First-principles data

We ran r²SCAN on Cd2MgS2Se in No. 44 and found that its volume is 26 Å³/atom.